DFT results

Q: What does r2SCAN give for Nb on Hf's site next to a vacancy of O in monoclinic HfO2 (space group P21/c) (on the O site with 3 Hf neighbours at a mean 2.08 Å, net spin 1 μB at charge +2 and 0 μB at charge +1) (remark: such energies were too low in their lab check)?
A: The vertical emission energy for radiative electron capture at charge state +2 is 0.91 eV and the optical ionization energy (vertical) for electron detrapping from charge +1 is 2.75 eV.